We ran r2SCAN on HSE06 geometries on the As$_{\mathrm{Si}}$-F$_{\mathrm{C}}$ complex in 4H-silicon carbide (4H polytype, charge +1, spin 1/2, on the hexagonal site of Si and the quasi-cubic site of C, about C1 symmetry, nucleus: C with 3 Si at 1.87 to 1.89 Å and 1 As at 2.00 Å, 4.96 Å from the atom with the most spin) (remark: in a test radical the isotropic part was over 25% off the all-electron value) and found that its carbon-13 contact hyperfine coupling is 47.8 MHz and its axial component b of the carbon-13 hyperfine tensor (A∥ = a + 2b) is 4.94 MHz. We ran r2SCAN on HSE06 geometries on the Al$_{\mathrm{C}}$-Be$_{\mathrm{C}}$ complex in carbon (Fd$\bar{3}$m) (charge 0, spin 1/2, about Cs symmetry, nucleus: C with 3 C at 1.50 to 1.53 Å and 1 Al at 1.87 Å, 2.78 Å from the atom with the most spin, mean of 2 alike) (remark: in a test radical the isotropic part was over 25% off the all-electron value) and found that its carbon-13 contact hyperfine coupling is 19.6 MHz and its axial component b of the carbon-13 hyperfine tensor (A∥ = a + 2b) is 9.01 MHz.